{"compound": "wurtzite AlN with Sc on 16.7% of the cation sites", "system": "(0001) film at -2% biaxial strain, one quasi-random Al40Sc8N48 cell, uniform polarization reversal through the layered hexagonal structure", "method": "LDA", "spontaneous polarization Ps (half the switched charge along c) [μC cm⁻²]": 135.7}
{"compound": "In2O3 (cubic, Ia-3) with a substitutional Ta content of 9.5×10²⁰/cm³ (3.12% of In lattice sites)", "system": "ordered array of neutral impurities, 6 nearest-neighbor O, pure host's r2SCAN lattice, local symmetry 2, spin-orbit coupling neglected", "method": "LAK on r2SCAN geometries", "remark": "not checked against measurements; another form is close in energy, and other methods may prefer it", "EF − EC (rigid-band approximation, undoped host at the same electron concentration) [eV]": 1.654, "rigid-band DOS at EF of the host at the same n-type carrier concentration [per eV per cm³]": 2.4e+21}
{"compound": "amorphous InGaZnO4 containing an O_i defect", "system": "at a site where it rests at charge 0 as a peroxide ion, with O bonded to In at 2.15 Å, Ga at 2.20 Å, In at 2.30 Å, and O bonded to Ga at 1.95 Å, Zn at 2.13 Å", "method": "r2SCAN", "remark": "a learned potential made the glass; not checked against measurements, and a related check on crystals missed; a single hole may be bound too weakly; one site in one model; includes a lasting rearrangement of the glass", "(0/-1) acceptor level below the conduction band [eV]": 0.28, "(-1/-2) double acceptor level below the conduction band [eV]": 0.95, "acceptor ionization energy (0/-1) [eV]": 1.01, "(-1/-2) double acceptor level above the valence band [eV]": 0.34}
{"compound": "amorphous SiN:H network in which H makes up 20% of the atoms (Si44N62H26 cell)", "system": "one Ar atom, lowest-energy solute site in one amorphous cell, centred 2.73 Å from the nearest atom of the solute-free host, minimum solute–host separation r(Ar–H) = 2.73 Å", "method": "r2SCAN on r2SCAN+rVV10 geometries", "remark": "not checked against measurements; the glass is a bond-switching model", "incorporation energy relative to the isolated gas species (negative if bound) [eV]": -0.10}
{"compound": "Sc2RuSi2", "space_group": "C2/m, monoclinic", "system": "relaxed using the r2SCAN functional, b the shortest axis and a the longest", "method": "LAK + Boltzmann transport with a constant mean free path", "remark": "the same calculation in r2SCAN missed its lab check; so anisotropic that a polycrystal's value can lie far from the mean", "apparent Hall density at T = 295 K based on the magnitude of the average RH [×10²² cm⁻³]": 3.44, "Hall mobility per nm of mean free path at 295 K [cm²/(V s)]": 0.594}
{"compound": "wurtzite GaN with La on 8.33% of the cation sites", "system": "stress-free, one quasi-random Ga44La4N48 cell", "method": "PBEsol", "remark": "not checked against measurements", "c-axis longitudinal acoustic velocity with piezoelectric stiffening [km s⁻¹]": 7.24}
{"compound": "H-terminated Si(111) (one H per surface Si atom)", "system": "etch step (*Si)GeH2F + HF(g) + H2O(g) → *SiH + GeH2F2(g) + H2O(g) (HF breaking the last Ge-Si back bond, with H2O as the proton's relay), 1.15 nm² supercell", "method": "r2SCAN+rVV10", "remark": "not checked against measurements", "simultaneous adsorption energy of both reactant molecules (below zero when bound) [eV]": -1.00, "energy of the separated products relative to the separated reactants [eV]": -0.18, "relative energy of the adsorbed product state (separated reactants = 0) [eV]": -0.65, "total desorption energy of the two gaseous products [eV]": 0.47}
{"compound": "clean (110) surface of tungsten", "system": "reaction [C5H7O2]* + Mo(CO)6 → [C5H7O2]Mo(CO)5* + CO at a full inhibitor layer of acetylacetone (enol) (bound by Hacac → C5H7O2* + ½ H2; 2.7 per nm²), 1.48 nm² surface unit cell", "method": "r2SCAN+rVV10", "transition-state Bader charge of the reacting O atom [e]": -1.21, "transition-state Bader charge of the reacting Mo atom [e]": 1.48, "transition-state Bader charge of the reacting C atom [e]": 1.14}
{"compound": "non-crystalline SiO2 with 4.1 surface OH groups per square nanometer", "system": "reaction O-[C5H13O2Si]* + MoO2Cl2 → O-MoOCl2(O[C5H13O2Si])* at a full inhibitor layer of trimethoxy(propyl)silane (bound by Si(nPr)(OMe)3 + H* → SiC5H13O2* + CH4O; 2.8 per nm²), less one molecule per cell,, 1.45 nm² surface unit cell", "method": "optB88-vdW//r2SCAN+rVV10", "remark": "not checked against measurements; one patch of a glass that a learned potential made; the slab has a lower form", "adsorbed-product state energy with respect to the isolated reactants [eV]": -0.30}
{"compound": "CuAl2", "space_group": "I4/mcm", "system": "Br migration by the interstitial mechanism, at the highest saddle for diffusion in three dimensions, Br next to 4 Al and 4 Cu, host Al displaced off the lattice sites", "method": "r2SCAN", "remark": "rough, from a coarse k-mesh", "Ω_rel [Å³]": 40.0}
{"compound": "amorphous indium gallium zinc oxide with an atomic ratio of In:Ga:Zn = 2:1:2", "system": "O atom (bonded to 2 In and 2 Ga; 2.43 Å from the defect) at an O vacancy (charge 0; the missing O was bonded to 1 In and 2 Ga; nearest metals Ga at 1.2 Å, In at 1.9 Å, Ga at 2.1 Å, Ga at 3.3 Å and Zn at 3.4 Å)", "method": "r2SCAN", "remark": "not checked against measurements; a learned potential made the glass; it may ionize in a larger cell; with the core hole its sign may differ", "ΔEB(O 1s, initial state) with respect to the pristine-film O average [eV]": -0.10, "initial-state ΔBE(O 1s) vs. the same atom without the defect [eV]": 0.39}
{"compound": "gas-phase negative ion formation via e⁻ + MoF5(NCO) → MoF4(NCO)⁻ + F", "method": "ωB97M-V//ωB97X-D3(BJ)", "remark": "not checked against measurements; far from the other functionals", "thermochemical threshold Eth(0 K) [eV]": -0.31}
{"compound": "hydrogenated amorphous SiCN with 39 atomic percent hydrogen (simulated as Si36N22C28H54)", "system": "reaction Si-C + CH3OH → Si-OCH3 + H-C of one molecule with one Si-C bond, transition state of attack on Si (linked to 1 N, 3 C) with C leaving (linked to 1 H, 3 Si, at 104°/110°/121° to the bond), for one representative linkage of 1.9 Å", "method": "r2SCAN+rVV10", "remark": "the glass is a bond-switching model", "atoms-in-molecules (AIM) charge on the Si undergoing attack [e]": 2.87, "net Bader charge on the departing C [e]": -1.78, "partial charge (Bader) on the molecule's O [e]": -1.31, "net atomic charge of the transferred H from Bader analysis [e]": 0.27}
{"compound": "gas-phase ion-pair formation e⁻ + WF5(OtBu) → WF4(OtBu)⁺ (as loosely held pieces) + F⁻ + e⁻", "method": "PBE0-D3(BJ)//ωB97X-D3(BJ)", "remark": "not checked against measurements", "thermochemical threshold Eth(0 K) [eV]": 8.76}
{"compound": "gas-phase reaction SnH3(iBu) → SnH2 + isobutane", "method": "transition-state theory on CCSD(T)//PBE0-D3(BJ)", "remark": "not checked against measurements", "log10[k∞(200 °C)/s⁻¹]": -10.6, "log10[k∞(300 °C)/s⁻¹]": -6.4, "log10[k∞(400 °C)/s⁻¹]": -3.5}
{"compound": "Nb", "space_group": "Im-3m, cubic", "method": "PBEsol on rescaled r2SCAN geometries", "remark": "not checked against measurements", "bulk ballistic conductance per unit area along [111] at 300 K [×10¹⁵ S/m²]": 1.92}
{"compound": "non-crystalline Al2O3 with 7.2 surface OH groups per square nanometer", "system": "reaction O-H* + SiMe2(nOct)(NMe2) → O-SiMe2(nOct)* + HNMe2 (SiMe2(nOct)(NMe2) = (dimethylamino)dimethyl(octyl)silane), lateral cell area 2.22 nm², under 10 Pa of gas", "method": "transition-state theory on rev-vdW-DF2//r2SCAN+rVV10", "remark": "this method missed its lab check on sticking probabilities; a lower path may exist; crowded by its periodic images; one patch of a glass that a learned potential made; the slab has a lower form", "log10 of the site-normalized net reaction rate in s⁻¹ at 150 °C, with competing channels neglected": -2.1, "log10 of the site-normalized net reaction rate in s⁻¹ at 250 °C, with competing channels neglected": -2.7, "log10 of the site-normalized net reaction rate in s⁻¹ at 350 °C, with competing channels neglected": -3.2, "log10 of the site-normalized net reaction rate in s⁻¹ at 450 °C, with competing channels neglected": -3.5}
{"compound": "boron–manganese neutral-atom pair in isolation", "system": "lowest-lying state found, unrestricted orbitals", "method": "scalar-relativistic r2SCAN", "net unpaired electron count at an internuclear distance of 0.8 Å": 2, "net unpaired electron count at an internuclear distance of 1 Å": 2, "net unpaired electron count at an internuclear distance of 1.1 Å": 2, "net unpaired electron count at an internuclear distance of 1.2 Å": 2}
{"compound": "CoCl2 (bulk)", "space_group": "R-3m", "system": "etch reaction CoCl2(s) + H2(g) → CoHCl(g) + HCl(g)", "method": "ωB97M-V//r2SCAN+rVV10", "remark": "only r2SCAN+rVV10 has a lab check's verdict; a structure isn't fully relaxed", "overall ΔE per removed atom [eV]": 3.95}
{"compound": "Ni5Al3", "space_group": "Cmmm, orthorhombic", "system": "off-center O on the Al site, Al site at Wyckoff position 2b, cell with a < b", "method": "PBEsol", "remark": "not checked against measurements", "formation energy above that of the most favorable O site, at the Ni-rich extreme where the formation energy of a native defect falls to zero [eV]": 1.07, "formation energy above that of the most favorable O site, at the Al-rich extreme where the formation energy of a native defect falls to zero [eV]": 1.99, "relative formation energy of O (most stable site = 0) at chemical potentials midway between the two limits [eV]": 1.53}
{"compound": "AlN(0001), with three F for every four top Al atoms", "method": "r2SCAN ΔSCF on r2SCAN+rVV10 geometries", "remark": "its lab check passed, but had no case like this; the slab has an unscreened polarization field; its calibration, in a metal, may not carry over", "Al 2p3/2 core-electron binding energy (CEBE) in the slab interior at ~5 Å depth, referred to vacuum and anchored to one measured line [eV]": 80.04}
{"compound": "gaseous MoO2(NHSi(NH2)3)Br", "method": "ωB97X-D3(BJ)", "electric dipole moment [D]": 6.57}
{"compound": "substitutional F at the O site in a-InGaZnO with In:Ga:Zn = 1:2:1", "system": "oxygen position formerly bound to gallium (1.85 Å), zinc (1.94 Å) and indium (2.27 Å)", "method": "HSE06", "remark": "a learned potential made the glass; not checked against measurements; one site in one model", "(+1/-1) transition level below the conduction band [eV]": -0.65}
{"compound": "amorphous form of Ga2O3", "system": "Ga atom (bonded to 4 O; 2.73 Å from the defect) at an O vacancy (charge +2; the missing O was bonded to 2 Ga; nearest metals Ga at 2.4 Å, Ga at 2.7 Å, Ga at 3.0 Å, Ga at 3.3 Å and Ga at 3.5 Å)", "method": "HSE06 on r2SCAN geometries", "remark": "such values missed their lab check; a learned potential made the glass", "NQCC C_Q for Ga-71 [MHz]": -28.9}